Task: estimate the DFT (PBEsol) result for LuAuGe (P63mc).
Answer: direction-averaged ω_p 1.711 eV, intraband plasma frequency ω_p (E ∥ ab) 1.886 eV, unscreened plasma frequency along c 1.292 eV, (ρλ)_avg over directions 79.83 10⁻¹⁶ Ω m², (ρλ)_ab 67.86 10⁻¹⁶ Ω m² and c-axis resistivity scaling figure of merit (ρ_0λ) 123.3 10⁻¹⁶ Ω m²

Q: What does DFT (PBEsol) give for cubic Co2P (Fm-3m)?
A: The direction-averaged ω_p is 5.797 eV, the (ρλ)_avg over directions is 8.128 10⁻¹⁶ Ω m², the ν (Hill average) is 0.296, the isotropic aggregate V_P is 7.356 km s⁻¹, the polycrystalline transverse sound velocity is 3.962 km s⁻¹ and the elastic-constant Debye temperature T_D is 591.8 K.